{"formula": "methylated amorphous SiO2 with 2.8 Si-CH3/nm² and 1.4 OH/nm² (model of SiOCH)", "case": "reaction O-H* + SiMe2(C2H4CF3)(NMe2) → O-SiMe2(C2H4CF3)* + HNMe2 (SiMe2(C2H4CF3)(NMe2) = (dimethylamino)dimethyl(3,3,3-trifluoropropyl)silane), A = 1.45 nm² per cell", "xc": "r²SCAN+rVV10", "remark": "one patch of a glass that a learned potential made; the slab may have a lower form", "Bader charge of the reacting O atom at the transition state [e]": -1.59, "Bader charge of the reacting H atom at the transition state [e]": 0.51, "Bader charge of the reacting Si atom at the transition state [e]": 2.97, "Bader charge of the reacting N atom at the transition state [e]": -1.37}
{"formula": "amorphous HfO2 with 6.7 OH per nm²", "case": "reaction O-[C6H11]* + Ru(EtCp)2 → O-Ru(EtCp)* + [C6H11]EtCp (Ru(EtCp)2 = bis(ethylcyclopentadienyl)ruthenium) at a full inhibitor layer of 3-hexyne (bound by hexyne + H* → C6H11*; 2.5 per nm²), 1.19 nm² cell", "xc": "r²SCAN+rVV10", "remark": "an unconfirmed saddle; one patch of a glass that a learned potential made", "Bader charge of the reacting O atom at the transition state [e]": -1.18, "Bader charge of the reacting Ru atom at the transition state [e]": 0.79}